r2SCAN run on ScSH (space group P-6m2), (11-20) slab, 8.7 Å thin film finished: E_vac − E_CBM = 3.53 eV
LDA run on CaHSBr (space group P6_3mc), (11-20) slab, 4.3 Å thin film finished: E_vac − E_CBM = 3.01 eV
PBEsol run on GaInSe3 (space group Cc) finished: hole conductivity effective mass (directional harmonic mean) = 0.245 m_0, VRH shear modulus G = 16.15 GPa, Young's modulus (Voigt–Reuss–Hill average) = 40.89 GPa, Voigt-Reuss-Hill Poisson ratio ν_VRH = 0.266, longitudinal sound velocity v_l (polycrystalline) = 3.095 km s⁻¹, v_t (polycrystal) = 1.747 km s⁻¹
r2SCAN run on Nb2Ta4C5 (space group C2/m), (110) slab, 13.5 Å thin film finished: DOS within ~0.2 eV of E_F = 0.395 states/eV per atom